| Formula | Space group | Functional | Single-crystal elastic constant C44 [GPa] | Poisson's ratio (Voigt–Reuss–Hill average) | Calculated Vickers hardness (empirical relation) [GPa] | Polycrystalline longitudinal elastic wave velocity vl [km/s] | Polycrystalline shear wave velocity [km/s] | Debye temperature ΘD from the average sound velocity [K] |
|---|---|---|---|---|---|---|---|---|
| trigonal SnSi5C6 | P3m1, No. 156 | PET-OMat-S (machine-learned potential) | 135.5 | 0.169 | 23.52 | 9.865 | 6.227 | 906.1 |